formula & theory & γ [J/m2] & potential at the clearing threshold [eV] & surface stress (mean) [N/m] & absolute chemical potential offset from the nearest phase boundary [eV] \\
\hline
As in Si(001) at +4% strain under Br at Δμ = −0.49 eV & r²SCAN & 0.782 & -1.12 & 0.125 & 0.58 \\